Simulation summary

- InAl2BN4 (P2/m): DFT-HSE06 mean distance from the In site to its 6 nearest neighbours 2.225 Å
- NbC2 (P6/mmm), on the lattice of NbB2: HSEsol density of states within about 0.2 eV of the Fermi level 0.421 states/eV per atom, mean Fermi velocity 9.001 10⁵ m/s
- Al2Ga2PAs3 (F-43m): SCAN0 volume 21.8 Å³/atom
- HfTaCoSi2 (I-4m2): DFT-PBEsol density 10.32 g/cm³, mean distance to the nearest neighbour 2.484 Å, lattice constant a 3.614 Å, lattice constant c 11.69 Å, mean distance from the Ta site to its 8 nearest neighbours 2.796 Å
- SrTiV2O8 (P-3m1), started as P-3: PET-MAD-S 1.6+D3(BJ) (machine-learned potential) energy relative to the P-3m1 structure 0.87 meV/atom
- CoCuAl (I4mm), at 8 GPa: DFT-r2SCAN volume 11.1 Å³/atom
- V3Hf4Ga (Pmmm): rVV10 (remark: doubtful) magnetocrystalline anisotropy per volume (positive for an easy axis) -0.493 MJ/m³, orbital moment of the most magnetic element -0.153 μB, Poisson's ratio (Hill average) 0.332, longitudinal speed of sound in a polycrystal 4.028 km/s, transverse speed of sound in a polycrystal 2.022 km/s, elastic Debye temperature 255.3 K
- C4H5N3O2 (P1), +3% uniaxial strain along [100], other dimensions held: DSH computed smallest direct gap 5.271 eV
- CaLaGaSi (Amm2): DFT (LDA) computed band gap 0.00 eV
- Rb2VF4 (I4/mmm), spins parallel: HLE17 computed band gap 2.16 eV
- Ta4Te5S3 (Cm): rVV10 density of states within about 0.4 eV of the Fermi level 0.684 states/eV per atom
- ScHfPt4Si2 (Amm2): DFT-PBEsol lowest optical phonon at the zone centre (negative if imaginary) 69.41 cm⁻¹